Computed values

Formula & Space group & System & Method & Frequency at 50% cumulative lattice thermal conductivity [1/cm] & Frequency at 90% cumulative lattice thermal conductivity [1/cm] \\
\hline
Er2OS2 & P21/c & at 300 K & DFT (r2SCAN) & 44 & 129 \\
Sr2SiO4 & Fddd & at 600 K & DFT (r2SCAN) & 62 & 167 \\
TeSeF & P-1, no. 2 & evaluated at temperature T = 300 K & r2SCAN+rVV10 & 51 & 134 \\
MnSiO$_{3}$ (manganese(II) metasilicate) & P2$_{1}$/c, no. 14 & evaluated at temperature T = 300 K & r2SCAN+U & 59 & 289 \\
PbUO$_{4}$ (lead uranate) & Pbcm, no. 57 & evaluated at temperature T = 300 K & DFT (r2SCAN) & 87 & 394 \\
TiVO$_{4}$ & Pmn2$_{1}$, no. 31 & evaluated at temperature T = 300 K & r2SCAN+U & 90 & 268 \\
K$_{2}$Mg$_{2}$Si$_{2}$O$_{7}$ & P-31m, no. 162 & evaluated at temperature T = 300 K & DFT (r2SCAN) & 102 & 362 \\
MnGa$_{4}$ & Im-3m, no. 229 & evaluated at temperature T = 600 K & DFT (r2SCAN) & 72 & 207 \\
Ag$_{2}$Cr$_{2}$SnS$_{6}$ & C2/m, no. 12 & evaluated at temperature T = 300 K & DFT (r2SCAN) & 57 & 145 \\
BaSr4Fe5O15 & P4/mmm & at 300 K & r2SCAN+U & 93 & 344 \\
B$_{8}$O & Pm, no. 6 & evaluated at temperature T = 300 K & DFT (r2SCAN) & 164 & 289 \\
CaMgGe2O6 & C2/c & at 600 K & DFT (r2SCAN) & 89 & 350 \\